First-principles data

crystal, system, method, remark, dopant segregation energy with respect to the film centre (negative if favourable) [eV per N]
free-standing (001) slab of monoclinic (P21/c) HfO2 with 6 cation layers, "2×1 cell, bare, doped with 1 N for O and 1 F for O per 53 Å² cell, dopants in the second cation layer", one-shot HSE06 on r2SCAN+rVV10 orbitals and geometries, the same calculation in r2SCAN+rVV10 missed its lab check, -0.036
free-standing (-111) slab of monoclinic (P21/c) ZrO2 with 6 cation layers, "with 2 H2O taken up on each face, doped with 2 N for O and 1 O vacancy per 44 Å² cell, dopants in the second cation layer", PBEsol on r2SCAN+rVV10 geometries, the same calculation in r2SCAN+rVV10 missed its lab check, -0.041
a free-standing (001) film of 6 cation layers cut from antipolar orthorhombic (Pbca) Hf0.5Zr0.5O2, "indexed on a 10.0 × 5.2 × 5.1 Å cell, Hf and Zr in alternate planes, bare, doped with 2 N for O and 1 O vacancy per 53 Å² cell, dopants in the second cation layer", one-shot HSE06 on r2SCAN+rVV10 orbitals and geometries, the same calculation in r2SCAN+rVV10 missed its lab check; includes a lasting rearrangement of the host; includes a move of the O vacancy to the surface; the doped film is only metastable with the dopants in the middle; includes a lasting rearrangement of the host with the dopants in the middle; includes a rearrangement of a face with the dopants in the middle, -0.309